reaction Rh(acac)3* → Rh(acac)2* + acac* on Al/Rh-terminated RhAl(110), acac: acetylacetonate / rev-vdW-DF2 (remark: DFT didn't follow the whole path) / Rh-O distance in the transition state (breaking bond) 2.09 Å / magnitude of the transition state's imaginary frequency (rigid slab) 88 cm-1 / net Bader charge on the adsorbate in the transition state -1.06 e / zero-point correction to the forward barrier -0.07 eV